Calculated properties

Cd4HgSSe4(100) (space group Imm2, orthorhombic), thickness t = 4.3 Å
functional: r²SCAN
E_surf: 0.29 J/m^2

ordered Hf0.75Ti0.25Al2 (space group R3m, rhombohedral), niobium-on-hafnium substitution (next to 12 Al, 1 Hf and 3 Ti), substituted fraction x = 1/12
functional: GGA-PBEsol
density of states within about 0.4 eV of the Fermi energy: 0.445 states/eV per atom